DFT results

Within r²SCAN+rVV10 shifted to the HSE06 gap, RbNaSr2Br6 (R3) is found to have an onset of direct absorption at 1 per μm of 5.71 eV, a calculated onset above band gap of 0.03 eV, an onset of direct absorption at 10 per μm of 6.52 eV, a direct absorption at 589 nm of 0.00 per μm and an efficiency of an ideal solar cell 0.5 μm thick by direct absorption of 0.0 %.

EuZn5 (P6/mmm, #191) was studied in r2SCAN, where its interband ε2 (0.5 eV) equals 113, its interband ε2 (0.75 eV) equals 54, its interband ε2 (1 eV) equals 24, its interband ε2 (1.25 eV) equals 15, its interband ε2 (1.5 eV) equals 19 and its interband ε2 (2 eV) equals 23.